When La4InTe3 [I4/mmm] is calculated with MACE-MPA-0 (machine-learned potential) (remark: without LO-TO splitting), the top optical phonon is 124 cm⁻¹. When a (110)-oriented Fr3Bi surface [Fm-3m, No. 225] (d_slab = 6.6 Å) is calculated with r²SCAN, the surface energy is 0.12 J/m².